According to harmonic transition-state theory on optB88-vdW//rev-vdW-DF2, MoO₂Br₂(ads) → MoOBr₂(ads) + O(ads) on Mo(110) at a H precoverage of 10.7 nm⁻² (cell cross-section 1.12 nm^2) (remark: the same calculation in rev-vdW-DF2 missed its lab check on clean surfaces' barriers; the layer rearranges into a higher form than its reference, and a lower one may exist; may be too fast, as any rise to the separated fragments isn't counted) has a log10 of the reactive sticking probability at 300 °C, assuming no blocking by the layer of 0.0.
According to harmonic transition-state theory on rev-vdW-DF2, the reaction Ru(PhEt)(chd)* → Ru(cyclo[C(CHCH3)CHCHCHCHCH])(chd)* + H* on Ru(0001) precovered with 5.0 O per nm² (1.59 nm² cell, PhEt: ethylbenzene, chd: 1,3-cyclohexadiene) (remark: this method missed its lab check on clean surfaces' barriers; any barrier to entering the layer is left out; may be too fast, as any rise to the separated fragments isn't counted) has a log10 of the reactive sticking probability at 300 °C, assuming no blocking by the layer of 0.0.
According to harmonic transition-state theory on optB88-vdW//rev-vdW-DF2, dissociation of H from adsorbed SiH₃OC(CH₃)(CHC(CH₃)(O)), leaving SiH₂OC(CH₃)(CHC(CH₃)(O))* with H* also adsorbed, at Rh(111) (remark: the same calculation in rev-vdW-DF2 missed its lab check on barriers; the path may rise further; the barrier may be far too high, as the path may not begin at the reactant's lowest pose; it probably has a faster way to split; only an estimate, as no saddle converged; a reactant or product has no intact minimum; further bonds break past the saddle) has a reactive sticking coefficient at 300 °C (log10) of 0.0.
At the harmonic transition-state theory on rev-vdW-DF2 level, the reaction NH3* → NH2* + H* on Ir(111) precovered with 1.2 (MeCp) per nm² (1.61 nm² cell) (remark: this method missed its lab check on clean surfaces' barriers; any barrier to entering the layer is left out) shows a log10 of the reactive sticking probability at 300 °C, assuming no blocking by the layer of -3.5.